Calculated properties

BH2 adsorbate on Rh(211) by r²SCAN+rVV10//rev-vdW-DF2 (remark: the same calculation in rev-vdW-DF2 missed its lab check; the slab's lower magnetic state isn't used) -> formation energy ΔEf with respect to gaseous BH3 and H2 -2.85 eV